Within r²SCAN, triclinic C₁₂H₉ClN₂O₄ (#2) is found to have a r2SCAN band gap without spin-orbit coupling of 1.46 eV.

Within r²SCAN+rVV10 shifted to the HSE06 gap, C5H3BrO2 (P21/c) is found to have a long-wavelength refractive index of 1.81, an ε_inf of 3.29, a n at 589 nm of 1.87, a static electronic birefringence of 0.336, a Δn(589 nm) of 0.363 and a νd of 17.

Within r²SCAN, Cs3Mo2O6F3 (P63/mmc) is found to have an incompressibility of 24 GPa.

cubic Ba₂GdNbO₆ (#225) was studied in r²SCAN, where its fully spin-polarised energy range at the top of the valence band equals 0.14 eV and its spin splitting between the conduction band edges equals 0.17 eV.

tetragonal BiCmO₂Cl₂ (#99) was studied in r²SCAN, where its average electron effective mass equals 0.34 m₀.

Within r²SCAN shifted to the HSE06 gap, trigonal RbEr(SO₄)₂ (#147) is found to have a long-wavelength refractive index of 1.55, an ε_inf of 2.41, a n at 589 nm of 1.56, a static electronic birefringence of 0.017, a Δn(589 nm) of 0.017 and a νd of 75.

monoclinic Cs₂GaNpBr₆ (#12) was studied in r²SCAN+U, where its volume equals 40 A^3/atom.

Within r²SCAN, trigonal CsTmMo₂O₈ (#164) is found to have an E(VB) − E(VB−1) of 0.00 eV.

Within r²SCAN, orthorhombic Co₂CuGe₂ (#51) is found to have a net spin moment of 0.2 μB/atom.

Tl4MoF7 (C2/m) was studied in HSE, where its calculated band gap Eg equals 2.9 eV.

BaCaCuO3 (C2/m) was studied in r²SCAN, where its elastic stiffness C46 equals 9.9 GPa.

triclinic C₆H₆As₂Cl₄N₂ (#2) was studied in r²SCAN+rVV10, where its formation energy per atom equals -0.3 eV atom⁻¹.

Within r²SCAN, orthorhombic YMg₂GaGe₂ (#26) is found to have a formation energy per atom of -0.4 eV atom⁻¹.

triclinic C₁₅H₁₁ClO₂ (#2) was studied in r²SCAN+rVV10, where its hole effective mass at 3° from the a* axis equals 2.1 m₀ and its hole mass mh at 2 degrees from [011] equals 3.9 m₀.

γ-Ag₃SI was studied in r²SCAN, where its average volume of silver atoms by Bader partitioning equals 20.2 Å^3, its average volume of sulfur atoms by Bader partitioning equals 21.3 Å^3 and its average volume of iodine atoms by Bader partitioning equals 36.4 Å^3.

matlockite-type BaIF (#129) was studied in r²SCAN+rVV10, where its incompressibility equals 35 GPa. When it is measured, the bulk modulus is 47 GPa.

Within r²SCAN, tetragonal La₂AgSn₂ (#127) is found to have a minimum Sn–Sn interatomic distance of 2.92 angstrom, a nearest-neighbour bond length d(Ag–Sn) of 3.03 angstrom and a nearest-neighbour bond length d(La–Sn) of 3.23 angstrom.

Ir2InSi (P2/m) was studied in r²SCAN, where its ε2^inter(0.5 eV) equals 13, its ε2^inter(0.75 eV) equals 11, its ε2^inter(1 eV) equals 13, its ε2^inter(1.25 eV) equals 14, its ε2^inter(1.5 eV) equals 13 and its ε2^inter(2 eV) equals 14.

orthorhombic Ti₂VPt (#40) was studied in r²SCAN, where its net spin moment equals 0.0 μB/atom.

orthorhombic ordered CaMg₀.₅Zn₀.₅ (#63) was studied in r²SCAN, where its average volume of calcium atoms by Bader partitioning equals 18.0 Å^3, its average volume of magnesium atoms by Bader partitioning equals 24.7 Å^3 and its average volume of zinc atoms by Bader partitioning equals 51.1 Å^3.

Within HSE, Tl2ReF7 (C2/c) is found to have a calculated band gap Eg of 3.4 eV.

monoclinic KLiInCl₃ (#11) was studied in r²SCAN+rVV10 shifted to the HSE06 gap, where its long-wavelength refractive index equals 1.79, its ε_inf equals 3.19, its n at 589 nm equals 1.84, its static electronic birefringence equals 0.040, its Δn(589 nm) equals 0.062 and its νd equals 18.

Within r²SCAN, tetragonal TiNi₄Ga₃ (#123) is found to have a reflectance at 450 nm of 54 %, a reflectance at 550 nm of 52 %, a reflectance at 633 nm of 47 % and a reflectance at 650 nm of 47 %.

monoclinic Cr(PO₄)F (#15) was studied in r²SCAN+U, where its occupation n_3d per Cr atom equals 3.8, its occupied Cr 3d band center relative to the valence band maximum equals -3.47 eV, its occupation n_3p per P atom equals 1.0, its occupied P 3p band center relative to the valence band maximum equals -5.58 eV, its occupation n_2p per O atom equals 4.9 and its occupied O 2p band center relative to the valence band maximum equals -3.34 eV.

Within r²SCAN, tetragonal Pt₅GeSb (#123) is found to have a nearest-neighbour bond length d(Pt–Sb) of 2.70 angstrom and a nearest-neighbour bond length d(Pt–Ge) of 2.78 angstrom.

Within r²SCAN+U, orthorhombic K₂FeCl₅·H₂O (#62) is found to have a hull distance of 0.0 meV atom⁻¹ and a density of 2.33 g/cm³. Measurements on it find a density of 2.372 g/cm³ (erythrosiderite).

Within r²SCAN+U, monoclinic BaSr₂VF₈ (#10) is found to have a nearest-neighbour bond length d(V–F) of 2.11 angstrom, a nearest-neighbour bond length d(Sr–F) of 2.41 angstrom and a nearest-neighbour bond length d(Ba–F) of 2.57 angstrom.

orthorhombic C₁₀H₁₀Cl₄N₆Zn (#36) was studied in r²SCAN+rVV10, where its electron m* (∥ a) equals 33 m₀.

Within r²SCAN+U, Zr15VO32 (P1) is found to have a hull distance of 17 meV atom⁻¹ and a density of 5.69 g/cm³.

rhombohedral Na₂CdSnCl₆ (#146) was studied in HSE, where its calculated direct band gap equals 4.05 eV, its calculated SOC-corrected band gap equals 3.74 eV and its calculated minimum direct band gap with spin-orbit coupling equals 4.02 eV.

monoclinic Pd₃Pt₄In₂ (#12) was studied in r²SCAN, where its unscreened free-carrier plasma energy ħω_p equals 4.70 eV, its lowest principal unscreened plasma frequency equals 4.27 eV, its −ε1/ε2 at 633 nm equals 0.50, its αs (opaque sample) equals 33 %, its visible light transmittance of a 10 nm film equals 22 % and its hyperbolic window width equals 0.00 eV.

hexagonal Sr₆AlSb₂ (#189) was studied in r²SCAN+rVV10, where its shear modulus μ equals 15.3 GPa, its E equals 39.1 GPa, its ν equals 0.28, its density equals 3.93 g/cm³, its bulk modulus −V(∂P/∂V) equals 29.1 GPa and its A^U equals 1.1.